{"compound": "CdHgSeTe", "space_group": "P3m1", "system": "-3% biaxial strain in the (0001) plane", "method": "PBE", "calculated band gap [eV]": 0.00}